Simulation summary

* tetragonal ordered PbSe₀.₅Te₀.₅ (space group P4/nmm, No. 129), +2.4% biaxial strain parallel to (001), zero out-of-plane strain: PET-OMat-S (machine-learned potential) (remark: without LO-TO splitting) maximum zone-center phonon frequency (no LO-TO splitting) 122 cm-1
* PtTe5 (space group Cmmm), at 4.5 GPa: optB88-vdW volume per atom 27.8 Å^3/atom
* NaLiMgS2 (space group P3m1): HSE06 hybrid DFT calculated E_gap 3.99 eV
* tetragonal ZrTiAs (zirconium titanium arsenide) (space group I4/mmm, No. 139), under 10 GPa pressure: DFT (PBEsol) mean density of states in a window of roughly ±0.2 eV centred on E_F 0.524 states/eV per atom
* CuAgB2S4 (space group I-4), +2.4% biaxial strain in the (100) plane: DFT-LDA volume per atom 14.8 Å^3/atom
* orthorhombic ordered Mg₀.₇₅Zn₀.₂₅O (space group Cmmm, No. 65), under 4 GPa pressure: r2SCAN meta-GGA d_max from O to its first coordination shell 2.118 Å, (V − V_0)/V_0 -2.148 %
* rock-salt tin monotelluride (space group Fm3̄m, No. 225), -0.75% axial strain in the [001] direction: DFT (PBEsol) (remark: doubtful) min. optical phonon freq. at Γ (imag. as negative) 27.23 cm-1
* tetragonal CuSiP₂ (space group I4̄2d, No. 122): PET-MAD-S 1.6 (machine-learned potential) min. optical phonon freq. at Γ (imag. as negative) 114.8 cm-1